First-principles data

At the rev-vdW-DF2 level, adsorbed SiCH₃ on Pt(111) shows a shortest bond from adsorbate Si to surface Pt of 2.30 Å, a C-H bond length within the adsorbate of 1.10 Å and a C-Si bond length within the adsorbate of 1.86 Å.